First-principles data

Formula, Space group, Functional, Result
ScIr2, P63/mmc, r²SCAN, N(EF) with SOC 0.27 per eV per atom; cohesive energy with SOC 6.45 eV atom⁻¹
Sc2TaCo9, R-3m, r²SCAN, N(EF) with SOC 1.10 per eV per atom; cohesive energy with SOC 4.85 eV atom⁻¹
La2Pd4AuGe3, P-4m2, r²SCAN, N(EF) with SOC 0.58 per eV per atom
orthorhombic Zr3Ta intermetallic, No. 59, r²SCAN, N(EF) with SOC 0.88 per eV per atom; cohesive energy with SOC 5.95 eV atom⁻¹